1. MoCl₂/Mo(110): rev-vdW-DF2 q_ads (Bader) -0.68 e, work function change upon adsorption at one adsorbate per 1.12 nm² -0.07 eV, harmonic ν_max of the adsorbate 325 cm⁻¹
2. Hf(NEtMe)4 adsorbed on bare AlN(10-10), non-dissociative adsorption, θ = 0.59 nm⁻²: r2SCAN+rVV10 (remark: partly dissociated, with a bond stretched by over 18%; at best metastable, as a reacted form is lower in r2SCAN+rVV10) adsorbate net charge from Bader analysis -0.46 e, adsorption-induced vacuum level shift -0.94 eV
3. Ti(HN(CH₃)₂)(NH₂)(ads) on TiN(100) (N/Ti termination): rev-vdW-DF2 q_ads (Bader) 0.45 e, work function change upon adsorption at one adsorbate per 1.07 nm² -0.87 eV, harmonic ν_max of the adsorbate 3423 cm⁻¹
4. adsorbate cyclo[CCCH₂CH₂CHCHCHCH₂] on an IrAl(110) slab with Al and Ir both in the terminating layer: rev-vdW-DF2 q_ads (Bader) -0.97 e, work function change upon adsorption at one adsorbate per 1.02 nm² -1.00 eV, harmonic ν_max of the adsorbate 3024 cm⁻¹
5. CH3CH2CH2 adsorbed on Al-terminated Al3Ta(110): rev-vdW-DF2 q_ads (Bader) -0.74 e, work function change upon adsorption at one adsorbate per 1.4 nm² 0.14 eV, harmonic ν_max of the adsorbate 2992 cm⁻¹
6. CH₃C(C)CC(CH₃)CHO/Ru(101̄1): rev-vdW-DF2 q_ads (Bader) -1.41 e, work function change upon adsorption at one adsorbate per 0.93 nm² -0.86 eV, harmonic ν_max of the adsorbate 3025 cm⁻¹
7. Ti(CH3NCH2)(N(CH3)2)Cl2 adsorbed on Si-terminated C54-TiSi2(111): rev-vdW-DF2 q_ads (Bader) -1.70 e, work function change upon adsorption at one adsorbate per 1.36 nm² -0.40 eV, harmonic ν_max of the adsorbate 3047 cm⁻¹
8. SiN(C(CH₃)(NCH₃))(CH₃) adsorbed at the (111) facet of Ir: rev-vdW-DF2 q_ads (Bader) 1.28 e, work function change upon adsorption at one adsorbate per 1.03 nm² -2.10 eV, harmonic ν_max of the adsorbate 3069 cm⁻¹
9. WCl5 adsorbed on Si(100)-(2×1), with one F on each dimer atom, coverage 0.85 per nm², intact: r2SCAN+rVV10 adsorbate net charge from Bader analysis 0.04 e, adsorption-induced vacuum level shift -0.45 eV, adsorbate magnetic moment, Hirshfeld spin analysis, magnitude 0.97 μ_B
10. Zr(NMe2)4 adsorbed on W(110), with half a layer of O in threefold hollows (2×1), coverage 0.88 per nm², intact: r2SCAN+rVV10 (remark: partly dissociated, with a bond stretched by over 18%) adsorbate net charge from Bader analysis 0.28 e, adsorption-induced work function change -1.71 eV
11. dicobalt hexacarbonyl tert-butylacetylene adsorbed on hydroxylated anatase TiO2(001), with 4.7 terminal OH per nm², non-dissociative adsorption, θ = 0.78 nm⁻²: r2SCAN+rVV10 (remark: the real surface's reconstruction is left out) adsorbate net charge from Bader analysis -0.01 e, adsorption-induced vacuum level shift 0.00 eV
12. MoO(NH)(OH)Cl on β-Mo₂N(001) with both Mo and N atoms in the terminating layer: rev-vdW-DF2 q_ads (Bader) -1.44 e, work function change upon adsorption at one adsorbate per 1.08 nm² 0.08 eV, harmonic ν_max of the adsorbate 3620 cm⁻¹
13. adsorbed SiCl₂I on Si-terminated Mo₃Si(110): rev-vdW-DF2 q_ads (Bader) -0.43 e, work function change upon adsorption at one adsorbate per 1.35 nm² 0.23 eV, harmonic ν_max of the adsorbate 506 cm⁻¹
14. HF-adsorbed hydroxylated m-ZrO₂ (001) surface, 7.5 bridging OH groups/nm², non-dissociative adsorption, θ = 0.93 nm⁻²: r2SCAN+rVV10 (remark: at best metastable, as a reacted form is lower in r2SCAN+rVV10) adsorbate net charge from Bader analysis -0.05 e, adsorption-induced vacuum level shift 0.11 eV
15. tmm adsorbed on N-terminated ε-TaN(10-11), tmm: trimethylenemethane: rev-vdW-DF2 q_ads (Bader) -0.90 e, work function change upon adsorption at one adsorbate per 1.12 nm² -0.18 eV, harmonic ν_max of the adsorbate 3120 cm⁻¹
16. CCC* on Al/Ni-terminated NiAl(110): rev-vdW-DF2 q_ads (Bader) -2.19 e, work function change upon adsorption at one adsorbate per 0.94 nm² 0.05 eV, harmonic ν_max of the adsorbate 1640 cm⁻¹